Computed values

With PBE0-D3(BJ)/SMD//B3LYP-D4, we obtain for the aqueous cleavage of the In-O bond of In(OH)2(H2O)-OZn(OH)(H2O)2 (a cluster model of an oxide of In, Ga, Zn or Sn, such as IGZO or ITO) by HF with H3O⁺ (3 more waters included explicitly, 1 mol dm⁻³ etchant with its components already associated, metal first takes up the new ligand) (remark: this method missed its lab check; includes the metal's uptake of water; the metal may hold too few waters; forms with a further bridge, which can be much lower, were left out) a Gibbs energy of the reactant complex relative to the separated reactants (25 °C) of -82.9 kJ/mol, a Gibbs energy of the intermediate relative to the separated reactants (with the bond whole and a new group other than water on the metal, 25 °C) of -95.4 kJ/mol, a Gibbs energy of the second transition state relative to the separated reactants (In-O breaks and H transfer, 25 °C) of -56.1 kJ/mol and a Gibbs energy of the product complex relative to the separated reactants (25 °C) of -75.3 kJ/mol.
With DFT-HSE06, we obtain for an In-site vacancy near the interface of HfO2 atop In-terminated InAs(001) (at a depth of 1.0 Å in InAs from interface 2 with HfO2, bottom InAs(001) face with cation termination, site with bonds to 2 As and 2 O) (remark: one site in one model; one charge is only metastable; the defect moves or rebonds away from this site; this method missed its lab check; includes rebonding) a vertical level above valence band of InAs (charge 0 to +1) of 0.35 eV, a relaxation energy after the vertical transition (charge 0 to +1) of 0.63 eV and a mass-weighted displacement ΔQ between the charge states (+1/0) of 18.2 amu^½ Å.
Calculations on acid hydrolysis of the Ge-Ge bond of Ge(GeH3)3-GeH3 with H3O⁺ in aqueous solution (germanium cluster model) (1 M etchant, +3 explicit H2O, direct reaction, no adduct formed) with r²SCAN-D4/SMD//B3LYP-D4 (remark: this method missed its lab check) yield a Gibbs energy of the reactant complex relative to the separated reactants (25 °C) of 32.8 kJ/mol, a Gibbs energy of the transition state relative to the separated reactants (Ge-O forms, Ge-Ge breaks and 2 H transfers, 25 °C) of 183.9 kJ/mol and a Gibbs energy of the product complex relative to the separated reactants (25 °C) of 62.1 kJ/mol.
With DD-PBE0 on HSE06 geometries, we obtain for Y on Zr's site next to interstitial H in monoclinic ZrO2 [P21/c] (charge -1, spin 1/2, about C1 symmetry, nucleus: Zr with 7 O at 2.03 to 2.29 Å, 3.32 Å from the atom with the most spin) (remark: hardly checked against measurements for such a metal; this charge is never the stable one; much of the isotropic part may be the PAW potential's error; the isotropic part is numerically unsure by about 3 MHz; the orbital term is left out, and may be large; the isotropic part lacks core polarization) an isotropic ⁹¹Zr hyperfine coupling a of 9.78 MHz.
With rev-vdW-DF2, we obtain for SiH2I2(ads) → SiH2I(ads) + I(ads) on Si-terminated TaSi2(10-12) at an I precoverage of 6.5 nm⁻² (slab area 1.53 × 10⁻¹⁴ cm² per cell) (remark: this method missed its lab check on clean surfaces' barriers; the barrier may be far too high, as the path may not begin at the reactant's lowest pose; the layer rearranges into a higher form than its reference, and a lower one may exist; the search may have missed a lower arrangement of the layer; it binds differently on the clean surface) an energy of the transition state less that on the clean surface, both relative to the gas of 2.77 eV.
With DFT-HSE06, we obtain for carbon on the oxygen site with added fluorine near the interface of a-HfO2 on a-InGaZnO4 (distance from interface 1 into the amorphous InGaZnO4: 0.9 Å) (remark: one site in one model; one charge is only metastable; the glass itself may hold the carrier; includes a wider rearrangement of the stack; this method missed its lab check) a transition level above valence band of amorphous InGaZnO4 (0/-1) of 3.37 eV.
Calculations on GeTe [R3m] (polar rhombohedral structure, in compression along [0001], other stresses relaxed) with DFT-PBEsol (remark: the structure may change to another form before the highest stress; past the first instability in r2SCAN) yield a true compressive stress (at 26% compressive strain) of 6.06 GPa, a true compressive stress (at 28% compressive strain) of 6.44 GPa and a true compressive stress (at 30% compressive strain) of 6.65 GPa.
With HSE06 ΔSCF on r²SCAN+rVV10 geometries, we obtain for a surface Hf atom (bonded to 6 O, and to N of the adsorbate; 1.1 Å below the adsorbate-free surface's top heavy atom) beside intact adsorbed HNMe2 on OH-terminated m-HfO2(001) (7.6 bridging OH nm⁻²) (adsorbate coverage of 0.95 per nm²) (remark: its lab check passed, but had no case like this; less sure for a transition metal in a compound) a core-level Hf 4f7/2 binding-energy shift (relative to the substrate's own line) of -0.02 eV.